compound; symmetry; case; functional; result
MgRh5Zn4; P4/mmm; Al substituting for Zn (site 2 of 2), 1 in 16; DFT (r2SCAN); "lattice parameter a 3.005 Å; cell length c 15.03 Å; average distance from the impurity site to the 8 nearest atoms 2.572 Å; ΔV/V (per-atom volumes) -0.076 %"
ZrTiPdIn; P4mm; (110) surface, 10.6 Å film; DFT (PBEsol); calculated energy gap 0.00 eV
tetragonal AuBr3Cs perovskite(100) slab; I4/mmm; 7.6 Å thick film; DFT (r2SCAN); surface formation energy 0.13 J/m²
BaMgGa3; -; (100) film, about 14 Å thick, with In for the outermost Ga; hybrid DFT (HSE06); electronic density of states near the Fermi level (within about 0.2 eV) 0.390 states/eV per atom
Al3AuNi4; P4/mmm; -; hybrid DFT (HSE06); electronic density of states near the Fermi level (within about 0.4 eV) 0.364 states/eV per atom
Al5Si; P-62m; (10-10) surface, 16.9 Å film; DFT (PBEsol); surface formation energy 1.10 J/m²
Mo2SSeTe2; -; neutral V_Mo (next to 1 S, 2 Se and 3 Te) in a sheet, 36-site supercell; DFT (r2SCAN); "net spin magnetisation per cell 2 μB; maximum local spin moment 0.401 μB"
CaPb4Se4Te; I4/m; -; DFT (r2SCAN); formation energy from the elements -0.94 eV atom⁻¹